Calculations on Ag2BaBr9Cs3 (P-3m1, No. 164) with r2SCAN+rVV10 yield a silver electric field gradient (Vzz) of -0.34 ×10²¹ V/m², a quadrupole asymmetry parameter for silver of 0.00, a barium electric field gradient (Vzz) of -6.60 ×10²¹ V/m², a quadrupole asymmetry parameter for barium of 0.00, a magnitude of e²qQ/h at the Ba site of 37.7 MHz and a frequency of the uppermost Ba NQR line of 18.8 MHz.

Calculations on In3Pd2ScTi2 (Amm2, No. 38) with r2SCAN yield a scandium electric field gradient (Vzz) of 2.76 ×10²¹ V/m², a quadrupole asymmetry parameter for scandium of 0.54, a magnitude of e²qQ/h at the Sc site of 14.7 MHz, a frequency of the uppermost Sc NQR line of 3.05 MHz, a titanium electric field gradient (Vzz) of 3.30 ×10²¹ V/m² and a quadrupole asymmetry parameter for titanium of 0.54.